Simulation summary

wurtzite AlN [P63mc, hexagonal], germanium–scandium defect pair (Ge(Al)–Sc(Al)), charge 0, spin 1/2, about C1 symmetry, nucleus: Al with 4 N at 1.87 to 1.90 Å, 3.17 Å from the atom with the most spin
functional: r²SCAN on HSE06 geometries
remark: this charge is never the stable one
quadrupole coupling eQVzz/h of ²⁷Al: -2.13 MHz
net spin on the atom (in its Voronoi cell): 0.010 electrons

sapphire (Al2O3), carbon–calcium defect pair (C(O)–Ca(Al)), charge -1, spin 1, about C1 symmetry, nucleus: Al with 5 O at 1.87 to 2.03 Å and 1 C at 1.91 Å, 1.91 Å from the atom with the most spin
functional: PBEsol on HSE06 geometries
quadrupole coupling eQVzz/h of ²⁷Al: -13.1 MHz
net spin on the atom (in its Voronoi cell): 0.012 electrons